Computed values

Q: What does HSE06 hybrid DFT give for KLuF4(11-20) surface in R-3m, no. 166 (d_slab = 5.9 Å)?
A: The ionisation energy is 9.95 eV.

Q: What does HSE06@PBE give for γ-AlH3(100) surface (d_slab = 8.1 Å)?
A: The ionisation energy is 6.22 eV.

Task: estimate the r2SCAN meta-GGA result for an ultrathin sheet of Bi2Sb2Se3Te3 (remark: doubtful).
Answer: ionisation energy 5.50 eV

Task: estimate the PW91 result for monoclinic ZnWO4(001) surface (d_slab = 10.0 Å).
Answer: ionisation energy 7.56 eV

Q: What does PBE0@PBE give for NaBiF4(11-20) surface in R-3m, no. 166 (d_slab = 6.2 Å)?
A: The ionisation energy is 8.01 eV.

Task: estimate the r2SCAN meta-GGA result for a film, in (100) orientation, of Ga2O3 (thickness ~12 Å, Al replacing the outermost Ga atoms).
Answer: ionisation energy 7.02 eV

Q: What does r²SCAN+rVV10 give for NiNbO4(010) surface in P2/c, no. 13 (d_slab = 10.9 Å)?
A: The ionisation energy is 7.96 eV.

Task: estimate the HSE06@PBE result for SiO2(10-10) surface in R32, no. 155 (d_slab = 9.3 Å).
Answer: ionisation energy 9.30 eV
As measured, SiO2 (amorphous) has an ionisation energy of 9.4 eV.

Task: estimate the DFT (PBEsol) result for a sheet of Sb4Se3Te3.
Answer: ionisation energy 5.01 eV

Task: estimate the r2SCAN meta-GGA result for an ultrathin sheet of SbBr3 in C2/m, no. 12 (2 monolayers).
Answer: ionisation energy 6.82 eV

Task: estimate the DFT (PBEsol) result for a film, in (0001) orientation, of Ga13C2 (thickness ~12 Å, Al replacing the outermost Ga atoms).
Answer: ionisation energy 3.55 eV

Task: estimate the DFT (PBE) result for an ultrathin sheet of GeS2.
Answer: ionisation energy 5.68 eV

Task: estimate the DFT (PBEsol) result for InGaAlAs3(11-20) surface in P3m1, no. 156 (d_slab = 4.1 Å).
Answer: ionisation energy 5.36 eV

Q: What does optB86b-vdW give for an ultrathin sheet of WSSe in R3m, no. 160 (1 ML) (remark: doubtful)?
A: The ionisation energy is 5.22 eV.

Q: What does DFT (PBEsol) give for the (001) surface of ferruccite (NaBF4) in Cmcm (13.8 Å film)?
A: The ionisation energy is 9.23 eV.

Task: estimate the DFT (PBE) result for the (010) surface of GeSiO4 in Pc (14.3 Å film).
Answer: ionisation energy 8.00 eV

Q: What does DFT (PBE) give for an ultrathin sheet of BP in P63/mmc, no. 194 (3 monolayers)?
A: The ionisation energy is 5.07 eV.

Q: What does PBE+D3 give for Hg2ZnTe3(010) surface in Imm2, no. 44 (d_slab = 13.8 Å)?
A: The ionisation energy is 4.95 eV.

Task: estimate the HSE06@PBE result for an ultrathin sheet of WSeTe (remark: doubtful).
Answer: ionisation energy 5.41 eV

Q: What does PBE0@PBE give for Sr2MgH6(10-10) surface in P-3m1, no. 164 (d_slab = 4.7 Å)?
A: The ionisation energy is 3.46 eV.

Q: What does rev-vdW-DF2 give for an ultrathin sheet of Sn2SSe3 in Pm, no. 6 (2 monolayers) (remark: doubtful)?
A: The ionisation energy is 6.34 eV.

Task: estimate the DFT (PBEsol) result for TaNbO5(010) surface in P21/m, no. 11 (d_slab = 3.8 Å).
Answer: ionisation energy 6.77 eV

Task: estimate the r²SCAN+D3(BJ)-ATM result for rutile GeO2(110) surface in P42/mnm, no. 136 (d_slab = 9.4 Å).
Answer: ionisation energy 8.00 eV

Task: estimate the DFT (PBEsol) result for the (100) surface of HfO2 in Pca21 (7.8 Å film) (remark: doubtful: a label or description may not fit the structure that was computed).
Answer: ionisation energy 7.24 eV